MnFe3Ni (11-20) (R3m, no. 160), 7.3 Å film
functional: GGA-PBEsol
remark: doubtful
density of electronic states g(E) within roughly 0.2 eV on either side of the Fermi level: 1.382 states/eV per atom
spin polarisation of the electronic states near the Fermi level: -12.12 %
largest local magnetic moment (spin contribution): 3.143 Bohr magnetons

Ti2Pt2SSe7 (P3m1, no. 156), neutral antisite S on the Se sublattice (S_Se) (site 2 of 7), 36-atom cell
functional: HSE03
remark: doubtful: the average over energy may be far from the value at the Fermi level itself, and can even change the other way
density of electronic states g(E) within roughly 0.4 eV on either side of the Fermi level: 0.216 states/eV per atom